Task: estimate the CCSD(T)//PBE0-D3(BJ) result for the gas-phase reaction [La(SH)3]2 → 2 La(SH)3 (remark: not checked against measurements).
Answer: Δ<sub>diss</sub>H(298 K) 280.3 kJ mol⁻¹

Task: estimate the ωB97M(2)//PBE0-D3(BJ) result for the gas-phase reaction [InI]2 → 2 InI.
Answer: Δ<sub>diss</sub>H(298 K) 79.8 kJ mol⁻¹

Q: What does r2SCAN-D4//PBE0-D3(BJ) give for the gas-phase reaction Ru2Cl8 → 2 RuCl4 (remark: not checked against measurements; a ground state's spin is unsure)?
A: The enthalpy change of dissociation at 298 K is 109.2 kJ mol⁻¹.

Q: What does PBE0-D3(BJ) give for the gas-phase reaction [In(SH)3]2 → 2 In(SH)3 (remark: not checked against measurements)?
A: The Δ<sub>diss</sub>H(298 K) is 119.5 kJ mol⁻¹ and the reaction entropy change at 298 K, 1 bar is 166 J/(mol K).

Q: What does PBE0-D3(BJ) give for the gas-phase reaction [Ca(OEt)2]2 → 2 Ca(OEt)2 (remark: not checked against measurements)?
A: The Δ<sub>diss</sub>H(298 K) is 240.6 kJ mol⁻¹ and the reaction entropy change at 298 K, 1 bar is 217 J/(mol K).

Q: What does PBE0-D3(BJ) give for the gas-phase reaction [GaCl2(NEtMe)]2 → 2 GaCl2(NEtMe) (remark: not checked against measurements)?
A: The Δ<sub>diss</sub>H(298 K) is 236.2 kJ mol⁻¹ and the reaction entropy change at 298 K, 1 bar is 242 J/(mol K).

Q: What does rev-vdW-DF2//PBE0-D3(BJ) give for the gas-phase reaction Cu2I2 → 2 CuI (remark: not checked against measurements)?
A: The enthalpy change of dissociation at 298 K is 212.9 kJ mol⁻¹.

Q: What does ωB97M-V//PBE0-D3(BJ) give for the gas-phase reaction [LaI3]2 → 2 LaI3 (remark: not checked against measurements)?
A: The Δ<sub>diss</sub>H(298 K) is 203.8 kJ mol⁻¹, the reaction Gibbs free energy at 298 K and 1 bar is 147 kJ mol⁻¹, the reaction Gibbs free energy at 500 K and 1 bar is 105 kJ mol⁻¹ and the reaction Gibbs free energy at 700 K and 1 bar is 62 kJ mol⁻¹.

Q: What does CCSD(T)//PBE0-D3(BJ) give for the gas-phase reaction [CuI]2 → 2 CuI (remark: not checked against measurements)?
A: The Δ<sub>diss</sub>H(298 K) is 244.3 kJ mol⁻¹.

Q: What does PBE0-D3(BJ) give for the gas-phase reaction [BCl2(SH)]2 → 2 BCl2(SH) (remark: not checked against measurements)?
A: The Δ<sub>diss</sub>H(298 K) is 14.8 kJ mol⁻¹ and the reaction entropy change at 298 K, 1 bar is 203 J/(mol K).

Task: estimate the rev-vdW-DF2//PBE0-D3(BJ) result for the gas-phase reaction Al3H3(CH3)6 → 3 AlH(CH3)2 (remark: not checked against measurements).
Answer: enthalpy change of dissociation at 298 K 228.8 kJ mol⁻¹

Q: What does ωB97M(2)//PBE0-D3(BJ) give for the gas-phase reaction [Mo(OMe)5]2 → 2 Mo(OMe)5 (remark: not checked against measurements; a ground state's spin is unsure)?
A: The Δ<sub>diss</sub>H(298 K) is 143.7 kJ mol⁻¹.

Task: estimate the PBE0-D3(BJ) result for the gas-phase reaction [Ti(NH2)4]2 → 2 Ti(NH2)4 (remark: not checked against measurements).
Answer: Δ<sub>diss</sub>H(298 K) 98.4 kJ mol⁻¹ and reaction entropy change at 298 K, 1 bar 229 J/(mol K)

Task: estimate the CCSD(T)//PBE0-D3(BJ) result for the gas-phase reaction [CdF2]2 → 2 CdF2 (remark: not checked against measurements).
Answer: Δ<sub>diss</sub>H(298 K) 138.0 kJ mol⁻¹

Task: estimate the PBE0-D3(BJ) result for the gas-phase reaction Rh2Cl2(CO)4 → 2 RhCl(CO)2 (remark: not checked against measurements).
Answer: enthalpy change of dissociation at 298 K 234.2 kJ mol⁻¹ and ΔS at 298 K and 1 bar 200 J/(mol K)

Task: estimate the PBE0-D3(BJ) result for the gas-phase reaction [BMe2(OMe)]2 → 2 BMe2(OMe) (remark: not checked against measurements).
Answer: Δ<sub>diss</sub>H(298 K) 22.9 kJ mol⁻¹ and reaction entropy change at 298 K, 1 bar 229 J/(mol K)

Task: estimate the r2SCAN-D4//PBE0-D3(BJ) result for the gas-phase reaction [InCl2(NEt2)]2 → 2 InCl2(NEt2) (remark: not checked against measurements).
Answer: Δ<sub>diss</sub>H(298 K) 247.9 kJ mol⁻¹

Q: What does r2SCAN-D4//PBE0-D3(BJ) give for the gas-phase reaction [Al(vinyl)3]2 → 2 Al(vinyl)3 (remark: not checked against measurements)?
A: The Δ<sub>diss</sub>H(298 K) is 113.1 kJ mol⁻¹.

Task: estimate the r2SCAN-D4//PBE0-D3(BJ) result for the gas-phase reaction [Mo(OH)5]2 → 2 Mo(OH)5 (remark: not checked against measurements; a ground state's spin is unsure).
Answer: Δ<sub>diss</sub>H(298 K) 78.7 kJ mol⁻¹

Task: estimate the ωB97M(2)//PBE0-D3(BJ) result for the gas-phase reaction [InCl2(NEtMe)]2 → 2 InCl2(NEtMe) (remark: not checked against measurements).
Answer: Δ<sub>diss</sub>H(298 K) 257.3 kJ mol⁻¹

Q: What does ωB97M-V//PBE0-D3(BJ) give for the gas-phase reaction [Sb(OH)3]2 → 2 Sb(OH)3 (remark: not checked against measurements)?
A: The Δ<sub>diss</sub>H(298 K) is 69.5 kJ mol⁻¹, the reaction Gibbs free energy at 298 K and 1 bar is 6 kJ mol⁻¹, the reaction Gibbs free energy at 500 K and 1 bar is -38 kJ mol⁻¹ and the reaction Gibbs free energy at 700 K and 1 bar is -81 kJ mol⁻¹.

Q: What does CCSD(T)//PBE0-D3(BJ) give for the gas-phase reaction [Zr(SiH3)4]2 → 2 Zr(SiH3)4 (remark: not checked against measurements; a species has a lower, rearranged form)?
A: The Δ<sub>diss</sub>H(298 K) is 460.2 kJ mol⁻¹.

Task: estimate the ωB97M-V//PBE0-D3(BJ) result for the gas-phase reaction [LaEt3]2 → 2 LaEt3 (remark: not checked against measurements).
Answer: Δ<sub>diss</sub>H(298 K) 201.3 kJ mol⁻¹, reaction Gibbs free energy at 298 K and 1 bar 145 kJ mol⁻¹, reaction Gibbs free energy at 500 K and 1 bar 107 kJ mol⁻¹ and reaction Gibbs free energy at 700 K and 1 bar 70 kJ mol⁻¹

Task: estimate the ωB97M(2)//PBE0-D3(BJ) result for the gas-phase reaction [La(NEtMe)3]2 → 2 La(NEtMe)3 (remark: not checked against measurements).
Answer: Δ<sub>diss</sub>H(298 K) 213.9 kJ mol⁻¹

Task: estimate the ωB97M-V//PBE0-D3(BJ) result for the gas-phase reaction [Mg(SiMe3)2]2 → 2 Mg(SiMe3)2 (remark: not checked against measurements).
Answer: Δ<sub>diss</sub>H(298 K) 70.0 kJ mol⁻¹, reaction Gibbs free energy at 298 K and 1 bar 15 kJ mol⁻¹, reaction Gibbs free energy at 500 K and 1 bar -26 kJ mol⁻¹ and reaction Gibbs free energy at 700 K and 1 bar -66 kJ mol⁻¹

Q: What does ωB97M-V//PBE0-D3(BJ) give for the gas-phase reaction [Ba(OtBu)2]2 → 2 Ba(OtBu)2 (remark: not checked against measurements)?
A: The Δ<sub>diss</sub>H(298 K) is 231.1 kJ mol⁻¹, the reaction Gibbs free energy at 298 K and 1 bar is 158 kJ mol⁻¹, the reaction Gibbs free energy at 500 K and 1 bar is 106 kJ mol⁻¹ and the reaction Gibbs free energy at 700 K and 1 bar is 54 kJ mol⁻¹.

Task: estimate the ωB97M(2)//PBE0-D3(BJ) result for the gas-phase reaction [B(NCO)3]2 → 2 B(NCO)3 (remark: not checked against measurements; the dimer is a loose pair).
Answer: Δ<sub>diss</sub>H(298 K) 17.2 kJ mol⁻¹

Task: estimate the CCSD(T)//PBE0-D3(BJ) result for the gas-phase reaction [InEtCl2]2 → 2 InEtCl2.
Answer: Δ<sub>diss</sub>H(298 K) 138.6 kJ mol⁻¹

Q: What does ωB97M(2)//PBE0-D3(BJ) give for the gas-phase reaction [LiF]2 → 2 LiF?
A: The Δ<sub>diss</sub>H(298 K) is 250.6 kJ mol⁻¹.

Q: What does ωB97M-V//PBE0-D3(BJ) give for the gas-phase reaction [BeH2]2 → 2 BeH2 (remark: not checked against measurements)?
A: The Δ<sub>diss</sub>H(298 K) is 124.4 kJ mol⁻¹, the reaction Gibbs free energy at 298 K and 1 bar is 89 kJ mol⁻¹, the reaction Gibbs free energy at 500 K and 1 bar is 64 kJ mol⁻¹ and the reaction Gibbs free energy at 700 K and 1 bar is 39 kJ mol⁻¹.

Task: estimate the ωB97M(2)//PBE0-D3(BJ) result for the gas-phase reaction [Lu(OH)3]2 → 2 Lu(OH)3 (remark: not checked against measurements).
Answer: Δ<sub>diss</sub>H(298 K) 296.7 kJ mol⁻¹

Q: What does r2SCAN-D4//PBE0-D3(BJ) give for the gas-phase reaction [AlH2Br]2 → 2 AlH2Br (remark: not checked against measurements)?
A: The Δ<sub>diss</sub>H(298 K) is 131.6 kJ mol⁻¹.